Crystal	Case	Functional	Remark	Result
product adduct of the vapor-phase abstraction step VCl4 + CH3 → VCl3 + CH3Cl	triplet	ωB97X-D3(BJ)	-	ΔS(298 K, 1 bar) relative to separated reactants -117.9 J/(mol K); total Hirshfeld charge of the reactant 1 fragment -0.19 e; summed atomic spin populations Σρ_spin of the reactant 1 fragment 1.99
thermal ALD of RuAl on Al-terminated RuAl(100) from Ru(dmbd)(CO)3, then Al(C2H5)3	doses: 10 Pa for 2 s then 100 Pa for 10 s, with 5 s purges, dmbd: 2,3-dimethylbutadiene	a mean-field microkinetic model on optB88-vdW//rev-vdW-DF2 (worse than guessing on published processes)	this model missed its lab check; growth from the precursor alone may be false; the model has no sink for the precursor's carbon, so any that stays limits growth; the cycles deposit an excess of the co-reactant's metal, with solid Al2O3 favoured; the co-reactant alone keeps depositing its own metal; not yet steady	net Al atom uptake per ALD cycle at 300 °C 14 atoms/nm²
(110) ZnF2 surface	ligand transfer F* + SiCl4 → Cl* + SiFCl3, which hands Cl to a top Zn atom (originally bonded to 5 F), 1.65 nm² cell	r2SCAN+rVV10	this method missed its lab check on barriers; a more strongly bound state lies off this path	overall barrier height with desorption, max(E_j − E_i) for state j after state i 0.66 eV
reaction Cu(dmap)2* → Cu(dmap)* + dmap* on Al-terminated θ-CuAl2(001) precovered with 21.9 Cu per nm²	1.83 nm² cell, dmap: 1-dimethylamino-2-propoxide	RPBE//rev-vdW-DF2	the layer has a lower arrangement that the search missed; the saddle has no imaginary mode on a rigid slab; the layer rearranges into a lower form than its reference; the layer is metastable; the clean surface was searched harder than the layer; the clean surface's value is doubtful	coverage-induced shift of the transition-state energy from its clean-surface value, both relative to the gas phase 1.02 eV